Simulation summary

At the ωB97M-V//ωB97X-D3(BJ) level, gaseous RuOF (name: fluorooxoruthenium) (remark: a ground state's spin is unsure) shows a ground state multiplicity M of 2.
At the LDA on r2SCAN+rVV10 geometries level, a shorted capacitor of polar (Pca21) Hf0.5Zr0.5O2 (111) between Ru(0001) electrodes (6 cation planes thick, ordered alloy, hcp Ru strained to fit the film, abrupt single-domain model, polarization counted from cubic fluorite, polarized from bottom to top, with one added H atom in the top electrode, one per 45 Å², neutral cell) (remark: not checked against measurements) shows a formation energy of the added H (relative to H2 at 0 K, uncorrected) of -0.25 eV.
According to optB88-vdW//rev-vdW-DF2, the reaction CCHCH2CC* → CCHCHCC* + H* on Ru(0001) (remark: not checked against measurements) has a reaction energy relative to isolated adsorbed species, without coadsorbate interactions of -0.12 eV.
At the r2SCAN meta-GGA level, an interstitial O2 molecule in amorphous In-Ga-Zn oxide (In:Ga:Zn = 2:1:2) (at a site beside a void where it rests at charge 0 as a triplet O2 molecule, with O bonded to Zn at 2.45 Å, and O bonded to no metal, Fermi level at the conduction band minimum, against O2 gas) (remark: a learned potential made the glass; not checked against measurements, and a related check on crystals missed; without dispersion; one site in one model; includes a lasting rearrangement of the glass) shows a ΔE$_f$ (charge 0) of 1.03 eV.
At the scalar-relativistic MP2 level, a pair of neutral Ti and Co atoms in vacuum (lowest-lying state found, central collision (b = 0), energy in the centre-of-mass frame) (remark: not checked against measurements) shows a distance of closest approach at 100 eV of 0.879 Å, a distance of closest approach at 300 eV of 0.690 Å, a distance of closest approach at 1000 eV of 0.509 Å and a distance of closest approach at 3000 eV of 0.3449 Å.
At the harmonic transition-state theory on r2SCAN+rVV10//rev-vdW-DF2 level, the reaction Mo(NH2)Br* → Mo(NH)Br* + H* on Mo/N-terminated β-Mo2N(001) (remark: the same calculation in rev-vdW-DF2 missed its lab check on barriers; the program warned about an electronic state) shows a log10(k$_f$/s⁻¹) at 200 °C of 2.0, a log10(k$_f$/s⁻¹) at 300 °C of 4.0 and a log10(k$_f$/s⁻¹) at 400 °C of 5.4.
According to ωB97M-V//ωB97X-D3(BJ), gaseous BCl2(StBu) (name: (tert-butanethiolato)dichloroborane) has a B(2p) character of the attached electron's orbital at the anion's equilibrium geometry of 51 %, a Cl(3p) character of the attached electron's orbital at the anion's equilibrium geometry of 17 %, a C(2p) character of the attached electron's orbital at the anion's equilibrium geometry of 7 %, a B(2s) character of the attached electron's orbital at the anion's equilibrium geometry of 6 %, a portion of the geometry-optimised anion's extra-electron orbital falling outside the shells occupied in the free atoms of 13 % and a root-mean-square radius of the excess electron's orbital at the optimized anion geometry of 2.0 Å.
According to r2SCAN+rVV10, the ligand transfer F* + Al(CH3)3 → CH3* + AlF(CH3)2, which hands CH3 to the added Zr atom (originally bonded to 6 F) on β-ZrF4(100) with one added ZrF4 unit (1.54 nm² cell) has a q$_{TS}$(F) of the reacting atom (Bader) of -0.73 e, a q$_{TS}$(Zr) of the reacting atom (Bader) of 2.73 e, a q$_{TS}$(Al) of the reacting atom (Bader) of 2.42 e and a q$_{TS}$(C) of the reacting atom (Bader) of -0.58 e.